First-principles data

When GaAlAsSb (#26) (under biaxial strain of +1% in the (100) plane) is calculated with LDA (remark: without LO-TO splitting), the highest Γ-point phonon frequency is 349 cm^-1.

We ran PBEsol on GaAl3As2Sb2 (#115) and found that its hole effective mass (harmonic mean over directions) is 0.152 m_e, its G_VRH is 33.89 GPa, its aggregate Young's modulus Y (VRH) is 85.92 GPa, its elastic constant C11 is 114.5 GPa and its elastic constant C12 is 26.08 GPa.

When Ge3Sn6C (#160) (1.5 GPa) is calculated with LDA, the D(E) averaged from about 0.2 eV below to about 0.2 eV above EF is 0.128 states/eV per atom.

When CsRbHOCl (#1) (under biaxial strain of +0.75% in the (001) plane) is calculated with HSE06, the V/N is 29.3 Å³ per atom.

When SrMgAg2In2 (#164) (+3% shear, axes [1-100] and [0001]) is calculated with HSE06, the lowest ω_opt(Γ) (< 0 if imaginary) is 46.28 cm^-1.

When ordered Sr0.5Ca0.5Se2 (#13) is calculated with LDA (remark: doubtful: this method may have relaxed the cell to another structure than the given one), the computed minimum direct energy gap is 1.052 eV.

When Zr8LiPdAg2 (#139) (+1.5% shear, axes [100] and [001]) is calculated with PET-OMat-S (machine-learned potential), the ΔE vs. the undeformed cell is 0.785 meV atom⁻¹ and the tangential stress is 0.795 GPa.

When Ga4N3P (P-43m) (on the lattice of Al4N3P) is calculated with HSE06, the computed Eg is 0.78 eV.